DFT results

| compound | space group | system | theory | remark | result |
|---|---|---|---|---|---|
| Ag2I3 | R-3c | using the Ag2Br3 cell parameters | DFT (PBEsol) | - | mean density of states in a window of roughly ±0.2 eV centred on EF 0.765 states/eV per atom |
| Mo3CrCN3 | Pm | 1.5 GPa | DFT (PBE) | - | mean density of states in a window of roughly ±0.2 eV centred on EF 0.555 states/eV per atom |
| Sr2NbSnO6 | I4/m | - | revTPSS | - | mean density of states in a window of roughly ±0.2 eV centred on EF 0.194 states/eV per atom |
| Pt2AgZn | Pmmm | - | DFT-LDA | - | mean density of states in a window of roughly ±0.2 eV centred on EF 0.344 states/eV per atom; ⟨vF⟩ 7.971 10⁵ m/s |
| Na6ZnGa2 | C2/m | - | DFT (PBE) | - | mean density of states in a window of roughly ±0.2 eV centred on EF 0.400 states/eV per atom |
| NiCoSi | F-43m | - | DFT-LDA | doubtful | mean density of states in a window of roughly ±0.2 eV centred on EF 0.921 states/eV per atom |
| Fe3CoMn3 | Cm | (100) in-plane biaxial strain of +1% | DFT (PBE) | doubtful | mean density of states in a window of roughly ±0.2 eV centred on EF 1.549 states/eV per atom |
| Pt2Ni2GeSi3 | Pm | - | LAK | - | mean density of states in a window of roughly ±0.2 eV centred on EF 0.314 states/eV per atom |
| tantalum diselenide | - | two-dimensional crystal, uniaxial ΔL/L0 = -2% along the in-plane direction orthogonal to a shortest lattice vector | DFT (PBE) | - | mean density of states in a window of roughly ±0.2 eV centred on EF 0.792 states/eV per atom; elastic strain energy 3.680 meV atom⁻¹; σ2D (uniaxial, tensile positive) -1.753 N/m |
| SiHfCN | P4/mmm | - | DFT (PBEsol) | - | mean density of states in a window of roughly ±0.2 eV centred on EF 0.269 states/eV per atom; ⟨vF⟩ 8.549 10⁵ m/s |
| Mo7W | Im-3m | - | DFT (PBE) | - | mean density of states in a window of roughly ±0.2 eV centred on EF 0.558 states/eV per atom |
| YNiC2 | Amm2 | (001) in-plane biaxial strain of -1% | r2SCAN meta-GGA | - | mean density of states in a window of roughly ±0.2 eV centred on EF 0.294 states/eV per atom; ⟨vF⟩ 3.797 10⁵ m/s; elastic strain energy 2.333 meV atom⁻¹; half-trace of the in-plane stress tensor (compression negative) -3.051 GPa |
| WMo3N4 | Fmm2 | under uniaxial strain of +1.6% in the [010] direction | DFT (PBE) | - | mean density of states in a window of roughly ±0.2 eV centred on EF 0.559 states/eV per atom |
| MoSi2-type Hf2Cu | - | - | DFT (PBEsol) | - | mean density of states in a window of roughly ±0.2 eV centred on EF 0.526 states/eV per atom; ⟨vF⟩ 4.003 10⁵ m/s |
| TaWN2 | P-6m2 | - | DFT (PBE) | - | mean density of states in a window of roughly ±0.2 eV centred on EF 0.403 states/eV per atom; ⟨vF⟩ 5.725 10⁵ m/s |
| YCu | Pnma | on the lattice of YNi | DFT (PBE) | - | mean density of states in a window of roughly ±0.2 eV centred on EF 0.863 states/eV per atom |